Computed values

Q: What does r2SCAN give for SrCo3P2 (C2/m)?
A: The second-order elastic constant C46 is 4.9 GPa.

Q: What does r2SCAN+rVV10 give for FeVSe2 (P-4m2)?
A: The second-order elastic constant C11 is 68.1 GPa, the second-order elastic constant C12 is 41.1 GPa, the second-order elastic constant C13 is 11.6 GPa, the second-order elastic constant C33 is 34.0 GPa, the second-order elastic constant C44 is 12.9 GPa and the second-order elastic constant C66 is 53.0 GPa.

Q: What does r2SCAN give for Mg6Pt5Cu (P2/m)?
A: The second-order elastic constant C44 is 65.9 GPa, the second-order elastic constant C55 is 34.8 GPa, the second-order elastic constant C66 is 71.7 GPa, the second-order elastic constant C15 is -20.7 GPa, the second-order elastic constant C25 is 18.3 GPa and the second-order elastic constant C35 is -4.7 GPa.

Task: estimate the r2SCAN result for Y12Ni5Zn (Immm).
Answer: second-order elastic constant C44 26.3 GPa, second-order elastic constant C55 22.5 GPa and second-order elastic constant C66 20.8 GPa